DFT results

Si vacancy with added H near the interface of nitrided SiO2 on 4H-SiC(11-20), 2.2 Å into the 4H-SiC from interface 1 | TASK (remark: one site in one model; one charge is only metastable; the passivant doesn't stay bonded at the defect; the defect moves or rebonds away from this site; includes a wider rearrangement of the stack; its depth differs with its charge; a broken-symmetry spin state; the same calculation in HSE06 missed its lab check) | ε(+1/0) − E_VBM, 4H-SiC -0.31 eV